[GFN1-xTB (tight binding)] Ge5 Si1 (space group #5), Ga-on-Ge substitution (site 4 of 6), sublattice concentration 1/40: calculated widest gap near the Fermi level = 0.422 eV, calculated gap between filled and empty levels = 0.000 eV
[r²SCAN] Li1 Lu1 S2 (space group #166), N-on-S substitution, sublattice concentration 1/14: calculated widest gap near the Fermi level = 2.643 eV, calculated gap between filled and empty levels = 0.000 eV